Computed values

We ran r²SCAN+rVV10 on magnesium-doped tetragonal Hf$_{0.5}$Zr$_{0.5}$O$_{2}$ (space group P42/nmc) with Mg on 3.12% of its cation sites and compensating vacancies on 1.56% of its O sites (ε$_{xx}$ = ε$_{yy}$ = -1% referred to the polar phase's (001) plane, this phase's own lowest-energy orientation, one SQS realization, Zr$_{16}$Hf$_{15}$MgO$_{63}$) and found that its O effective coordination number is 3.4 and its d$_{mean}$(O), bond length is 2.139 Å.